First-principles data

compound & system & method & remark & C_Q(¹⁷O) [MHz] \\
\hline
amorphous InGaZnO4 of low density (5.53 g/cm³) & O atom (bonded to 1 In and 3 Zn at 1.95 to 2.18 Å), defect-free, quenched sample 1 & HSE06 on r²SCAN geometries & such values missed their lab check; a learned potential made the glass & 2.63 \\